ordered CdSnP1.5Sb0.5 in C2; DFT-r2SCAN; D_calc 5.086 g/cc; ⟨d_NN⟩ 2.577 Å; unit-cell edge length a 13.33 Å; b 6.060 Å; c-axis lattice parameter 6.122 Å; β angle of the conventional unit cell 116.6 °
WTi3Si2Ge2 in Pmmm; MACE-MPA-0 (machine-learned potential); volume per atom 15 Å³/atom
In2SMoO8 in Cmmm; r²SCAN+D3(BJ) (remark: doubtful); hole eff. mass (directional harmonic avg.) 1.117 m_e
CSi7 in R3; DFT-r2SCAN; D_calc 2.730 g/cc; ⟨d_NN⟩ 2.092 Å; unit-cell edge length a 8.827 Å; c-axis lattice parameter 5.643 Å; mean bond length between the C site and its 4 nearest neighbours 1.980 Å
SrYPt2Zn2 in P-3m1; DFT-PBEsol; volume per atom 21 Å³/atom
Mg3BN3 in P4/mmm; WC; calculated bandgap 0.2 eV
ZrTiTa2Si2 in P4mm; DFT-HSE06; E_f -0.7 eV atom⁻¹
Ga2AlBSb4 in P-42m; TASK; hole eff. mass (directional harmonic avg.) 0.122 m_e